## Ag4HF3 [Pm-3m]
AM05 results
frequency of the lowest Γ-point optical mode (negative values denote imaginary frequencies): -267.7 cm^-1
optical birefringence (extraordinary minus ordinary): 0.000